compound; space group; functional; result
Eu3SiO5; No. 140; PBE; "mass density 7.33 g/cm3; cohesive energy (E_coh) 5.75 eV/atom; electronic density of states at the Fermi level N(EF) 0.05 per eV per atom"
NaO3; No. 44; r2SCAN+rVV10; "mass density 2.33 g/cm3; energy above the convex hull of competing phases 29 meV atom⁻¹; cohesive energy (E_coh) 3.08 eV/atom"
K3SrGaSn3; No. 9; r²SCAN; "mass density 3.65 g/cm3; cohesive energy (E_coh) 2.50 eV/atom"
Rb2CdO2; Pbcn; r²SCAN; "mass density 4.94 g/cm3; energy above the convex hull of competing phases -23 meV atom⁻¹; cohesive energy (E_coh) 2.90 eV/atom"
La3Au3Bi4; No. 220; r²SCAN; "mass density 10.90 g/cm3; energy above the convex hull of competing phases -78 meV atom⁻¹; cohesive energy (E_coh) 4.06 eV/atom"
Zr6Fe14Co8Zn; Fm-3m; r²SCAN; "mass density 7.77 g/cm3; energy above the convex hull of competing phases 53 meV atom⁻¹; cohesive energy (E_coh) 4.96 eV/atom; electronic density of states at the Fermi level N(EF) 0.92 per eV per atom"
BePt(CN)2; No. 131; r²SCAN; "mass density 6.34 g/cm3; energy above the convex hull of competing phases 270 meV atom⁻¹; cohesive energy (E_coh) 5.84 eV/atom; electronic density of states at the Fermi level N(EF) 0.04 per eV per atom"
FeTiTe2; No. 164; r²SCAN; "mass density 6.64 g/cm3; cohesive energy (E_coh) 3.86 eV/atom; electronic density of states at the Fermi level N(EF) 0.434 per eV per atom"